Calculated properties

compound & functional & result \\
\hline
V_S–Mo_S vacancy–substitution complex, coplanar, in isolated monolayer 2H-MoS$_2$ & dielectric-dependent range-separated hybrid r²SCAN & most stable charge with Fermi level in mid gap 0.00 e; highest stable charge 1 e; lowest stable charge -1 e \\
Se_S defect in a free-standing 2H-WS$_2$ monolayer & r²SCAN+rVV10 & most stable charge with Fermi level in mid gap 0.00 e \\
substitutional selenium on the tungsten sublattice of an unsupported 2H-WSe$_2$ monolayer at 4% tensile biaxial strain & dielectric-dependent range-separated hybrid r²SCAN & most stable charge with Fermi level in mid gap 0.00 e; highest stable charge 1 e; lowest stable charge -1 e \\
Nb_Mo defect in a free-standing 2H-MoSe$_2$ monolayer & rev-vdW-DF2 & most stable charge with Fermi level in mid gap -1 e \\
freestanding monolayer h-BN with SH at the N site & rev-vdW-DF2 & most stable charge with Fermi level in mid gap 0.00 e \\
interstitial Fe inside the layer in free-standing monolayer 2H-MoTe2 & dielectric-dependent range-separated hybrid r²SCAN & most stable charge with Fermi level in mid gap 0.00 e; highest stable charge 1 e; lowest stable charge -1 e \\